Calculated properties

r²SCAN+rVV10 gives Ga5As3Te3 (space group Cm) a crystal density of 5.52 g/cm3, an energy relative to competing phases of 23 meV/atom and an E_coh of 3.29 eV/atom.
r²SCAN+rVV10 gives HgCuAgGeSe4 (space group No. 82) a crystal density of 6.47 g/cm3, an energy relative to competing phases of 12 meV/atom, an E_coh of 3.12 eV/atom and a density of states at the Fermi energy of 0.00 per eV per atom.
r2SCAN gives Zn3CuBa3 (space group No. 44) a crystal density of 5.00 g/cm3, an energy relative to competing phases of 42 meV/atom, an E_coh of 2.19 eV/atom and a density of states at the Fermi energy of 0.74 per eV per atom.
r2SCAN predicts that LiYAg2Sb2 (space group P-3m1) has a crystal density of 6.92 g/cm3, an energy relative to competing phases of 24 meV/atom, an E_coh of 3.37 eV/atom and a density of states at the Fermi energy of 0.02 per eV per atom.
r2SCAN predicts that Sn3Y5 (space group No. 193) has a crystal density of 5.80 g/cm3, an energy relative to competing phases of -84 meV/atom, an E_coh of 4.66 eV/atom and a density of states at the Fermi energy of 0.51 per eV per atom.
vdW-DF-cx predicts that TbAl2Ge2 (space group P-3m1) has a crystal density of 5.80 g/cm3, an energy relative to competing phases of -15 meV/atom and a density of states at the Fermi energy of 0.30 per eV per atom.
revTPSS predicts that Co7Fe (space group No. 229) has a crystal density of 9.07 g/cm3 and a density of states at the Fermi energy of 1.12 per eV per atom.
r²SCAN+rVV10 predicts that Bi2K5As2 (space group No. 12) has a crystal density of 3.85 g/cm3, an energy relative to competing phases of 17 meV/atom, an E_coh of 2.28 eV/atom and a density of states at the Fermi energy of 0.22 per eV per atom.
r2SCAN predicts that Zn3MgTe4 (space group No. 121) has a crystal density of 5.08 g/cm3, an energy relative to competing phases of 12 meV/atom and an E_coh of 2.57 eV/atom.
r2SCAN gives LaAu (space group Pnma) a crystal density of 10.10 g/cm3, an energy relative to competing phases of 5 meV/atom, an E_coh of 4.57 eV/atom and a density of states at the Fermi energy of 0.72 per eV per atom.
r2SCAN predicts that InRh3Dy2 (space group No. 164) has a crystal density of 11.25 g/cm3, an energy relative to competing phases of 19 meV/atom and a density of states at the Fermi energy of 0.32 per eV per atom.
r2SCAN predicts that BaIrIn6 (space group P4/mmm) has a crystal density of 8.05 g/cm3, an energy relative to competing phases of 27 meV/atom, an E_coh of 3.35 eV/atom and a density of states at the Fermi energy of 0.35 per eV per atom.
r2SCAN gives Ti3HgN2 (space group No. 194) a crystal density of 8.17 g/cm3, an energy relative to competing phases of 17 meV/atom, an E_coh of 5.42 eV/atom and a density of states at the Fermi energy of 0.26 per eV per atom.
r2SCAN gives Sr3CdO4 (space group R-3c) a crystal density of 5.51 g/cm3, an energy relative to competing phases of 161 meV/atom and an E_coh of 4.62 eV/atom.
r²SCAN+D4 predicts that Ge5Te6 (space group No. 166) has a crystal density of 6.17 g/cm3, an energy relative to competing phases of 29 meV/atom and a density of states at the Fermi energy of 0.53 per eV per atom.
r2SCAN gives cubic perovskite strontium stannate a crystal density of 6.31 g/cm3, an energy relative to competing phases of 35 meV/atom and an E_coh of 5.16 eV/atom. When SrSnO3 (perovskite, Pnma) is measured, the density is 6.434 g/cm³ (from unit-cell volume).
r2SCAN gives Ag2KSbS4 (space group No. 121) a crystal density of 4.13 g/cm3, an energy relative to competing phases of -1 meV/atom and an E_coh of 3.11 eV/atom.
r2SCAN predicts that GaNiPr3 (space group No. 26) has a crystal density of 6.91 g/cm3, an energy relative to competing phases of 46 meV/atom and a density of states at the Fermi energy of 1.10 per eV per atom.
r2SCAN predicts that Fe5B6 (space group No. 65) has a crystal density of 6.62 g/cm3, an energy relative to competing phases of 53 meV/atom, an E_coh of 5.67 eV/atom and a density of states at the Fermi energy of 0.47 per eV per atom.
r2SCAN gives scandium(III) sulfide (Sc2S3) (space group No. 70) a crystal density of 2.90 g/cm3 and an E_coh of 5.58 eV/atom. In experiments on it, the density is 2.96 g/cm³ (orthorhombic, powder, x-ray diffraction) and the cohesive energy is 5.71 eV per atom (heats of formation).
r²SCAN+rVV10 gives MgSrBaAs2 (space group No. 36) a crystal density of 4.40 g/cm3, an energy relative to competing phases of -23 meV/atom and an E_coh of 3.72 eV/atom.
rev-vdW-DF2 gives actinium oxybromide (AcOBr) (space group No. 129) a crystal density of 7.76 g/cm3 and an energy relative to competing phases of -197 meV/atom. Experimentally, it has a density of 7.9 g/cm³ (tetragonal, 298 K).
r2SCAN predicts that weberite-type TaY3O7 (space group No. 20) has a crystal density of 6.35 g/cm3, an energy relative to competing phases of -12 meV/atom and an E_coh of 7.37 eV/atom.
r²SCAN+rVV10 predicts that MnZrSi (space group No. 62) has a crystal density of 5.99 g/cm3, an energy relative to competing phases of -79 meV/atom, an E_coh of 5.54 eV/atom and a density of states at the Fermi energy of 0.24 per eV per atom.